Calculated properties

Calculations on the reaction AlCpCl* → AlCl* + (Cp)* on Al-terminated NiAl(100) with rev-vdW-DF2 (remark: this method missed its lab check; an adsorbate's ring lies on the surface, and has nearly left its metal) yield an activation barrier from the adsorbed reactant of 1.06 eV. With RPBE//rev-vdW-DF2, we obtain for CH₃OH* → CH₃O* + H* on Mo(110) already carrying 1.8 × 10¹⁴ CH₂CHCHCH₂/cm² (surface cell area 1.12 nm²) (remark: the layer has a lower arrangement that the search missed) an activation barrier from the adsorbed reactant of 0.26 eV, a reverse activation barrier from the separately adsorbed products of 1.69 eV and an energy of the transition state less that on the clean surface, both relative to the gas of 0.08 eV. With rev-vdW-DF2, we obtain for the reaction Rh(MeCp)(chd)* → Rh(chd)* + (MeCp)* on Rh(111) precovered with 1.3 (MeCp) per nm² (1.57 nm² cell, chd: 1,3-cyclohexadiene) (remark: this method missed its lab check on clean surfaces' barriers; the saddle is mainly another motion than the bond's breaking) an activation barrier from the adsorbed reactant of 0.59 eV. With optB88-vdW//rev-vdW-DF2, we obtain for bond scission in Mo(NH₂)(CO)₄* to give Mo(NH₂)(CO)₃* and CO* on a β-Mo₂N(001) slab terminated by Mo and N atoms (remark: the same calculation in rev-vdW-DF2 missed its lab check; a ligand is bound by another atom than usual; the barrier may be far too high, as the path may not begin at the reactant's lowest pose) an activation barrier from the adsorbed reactant of 0.50 eV. With optB88-vdW//rev-vdW-DF2, we obtain for the reaction cyclo[CH(SiH)CHCHCHCH]* → (Cp)* + SiH* on Si/Ti-terminated C54-TiSi2(131) (axes a < b < c) (remark: the same calculation in rev-vdW-DF2 missed its lab check) an activation barrier from the adsorbed reactant of 0.14 eV. With optB88-vdW//rev-vdW-DF2, we obtain for the reaction AlH(CH₃)₂* → AlH(CH₃)* + CH₃* on Al/Co-terminated CoAl(110) precovered with 6.6 Cl per nm² (surface cell area 0.91 nm²) (remark: the same calculation in rev-vdW-DF2 missed its lab check on clean surfaces' barriers; the barrier may be too high, as the path starts above the reactants' lowest state; further bonds break past the saddle) an activation barrier from the adsorbed reactant of 0.54 eV and an energy of the transition state relative to the gas-phase reactant of -1.45 eV. With r²SCAN+rVV10//rev-vdW-DF2, we obtain for the reaction Ru(C6H6)(tmm)* → Ru(cyclo[CCHCHCHCHCH])(tmm)* + H* on Ru(0001) precovered with 10.1 O per nm² (1.59 nm² cell, tmm: trimethylenemethane) (remark: the same calculation in rev-vdW-DF2 missed its lab check on clean surfaces' barriers) an activation barrier from the adsorbed reactant of 1.00 eV and an energy of the transition state less that on the clean surface, both relative to the gas of 1.02 eV. Calculations on the reaction AlCpCl* → Al(Cp)* + Cl* on Al/Cu-terminated θ-CuAl2(101) with rev-vdW-DF2 (remark: this method missed its lab check) yield an activation barrier from the adsorbed reactant of 0.05 eV.